Simulation summary

ScBr3 + GeH3 → ScBr2 + GeH3Br (abstraction, gas phase)
functional: ωB97X-D3(BJ)
length of the newly formed Ge–Br bond in the second product: 2.30 Å
Mayer bond order between the newly bonded Ge and Br atoms in the second product: 1.01
Hirshfeld charge on Ge in the second product: 0.30 e